First-principles data

Task: estimate the ωB97M-V/SMD//B3LYP-D4 result for HF attack on a Hf(OH)3-OHf(OH)3 cluster representing HfO2 with Hf–O bond rupture in aqueous medium (6 further explicit waters, etchant at 1 mol/L, a path on which the metal first binds the new group) (remark: this method missed its lab check; the metal has fewer neighbors than in many solids, so may react far more easily than its film; the metal may hold too few waters; ωB97M-V's barriers on metals are below measured ones; forms with a further bridge, which can be much lower, were left out).
Answer: Gibbs energy barrier at 25 °C (largest rise from the reactants or any minimum reached first) 53.0 kJ/mol and log10 of the Eyring rate per bond in s⁻¹ (25 °C, 1 mol/L of etchant) 3.5

Q: What does HSE06 on r²SCAN geometries give for an O atom (bonded to 3 Ga; 2.84 Å from the defect) at an O vacancy holding two H (charge +2; as one H on metal and a hydroxyl; the missing O was bonded to 3 Ga; nearest metals Ga at 1.7 Å, Ga at 2.1 Å, Ga at 2.9 Å, Ga at 3.3 Å and Ga at 3.4 Å) in amorphous Ga2O3 (a-Ga2O3) (remark: such values missed their lab check; a learned potential made the glass)?
A: The quadrupole coupling C_Q of ¹⁷O is 6.71 MHz.

Q: What does PBEsol ΔSCF on r²SCAN+rVV10 geometries give for an O atom (bonded to H, and to 4 Cu of the surface) of intact adsorbed OH on bare Cu(100) slab (coverage 0.99 per nm²)?
A: The core-level O 1s binding energy (from the Fermi level, calibrated to one measured line) is 531.51 eV.

Q: What does HSE06 ΔSCF on r²SCAN+rVV10 geometries give for an N atom (bonded to H and 2 C; donating an H bond to O) of intact adsorbed pyrrole on clean anatase TiO2(101) (coverage 0.86 per nm²)?
A: The core-level N 1s binding energy (from the vacuum level of the adsorbate-free surface, calibrated to one measured line) is 405.48 eV.